defect complex of an oxygen vacancy and an added nitrogen atom near the a-Al2O3/a-InGaZn4O7 heterointerface, 0.2 Å into the a-Al2O3 from interface 1 | HSE06 (remark: one site in one model; the glass itself may hold the carrier; includes a wider rearrangement of the stack; this method missed its lab check) | E_t − E_v (+3/+2), a-InGaZn4O7: 0.67 eV
single oxygen vacancy with an added NH unit near the amorphous HfO2/amorphous InGaZn4O7 heterointerface, 0.6 Å into the a-InGaZn4O7 from interface 1 | TASK (remark: one site in one model; a metastable level in HSE06; the glass itself may hold the carrier; the passivant doesn't stay bonded at the defect; includes a wider rearrangement of the stack; the same calculation in HSE06 missed its lab check) | E_t − E_v (+4/+3), a-InGaZn4O7: 0.08 eV